- N dangling bond (back-bonded to two Si) near the SiO2/Si3N4 interface, 4.4 Å into the a-Si3N4 from interface 1: hybrid DFT (HSE06) (remark: one site in one model; this method missed its lab check) thermodynamic transition level ε(0/-1) relative to the valence band maximum of amorphous Si3N4 1.30 eV